Calculated properties

When a (100) film of Co2Pd2Ni5 (about 10 Å thick (on the ordered crystal's own axes)) is calculated with DFT-HSE06, the magnetization M is 1.06 μB per atom. When the (001) CeAgSi2 surface [Cmcm] (8.3 Å film) is calculated with DFT-HSE06, the magnetization M is 0.26 μB per atom. When RuCo2Ni [P-6m2] is calculated with DFT-HSE06, the magnetization M is 1.49 μB per atom. When the (001) pyroxene SrCoGe2O6 surface (10.5 Å film) is calculated with DFT-r2SCAN, the magnetization M is 0.30 μB per atom. We ran DFT (LDA) on the (100) ZrCo2P2 surface [I4/mmm] (3.7 Å film) and found that its magnetization M is 0.00 μB per atom. We ran DFT (LDA) on the (101) CsCo2P2 surface [I4/mmm] (14.1 Å film) and found that its magnetization M is 0.00 μB per atom. When the (010) IrNi5 surface [Cm] (7.6 Å film) is calculated with DFT-HSE06, the magnetization M is 0.91 μB per atom. When MnNi [Pmma] is calculated with DFT-PBEsol, the magnetization M is 0.21 μB per atom.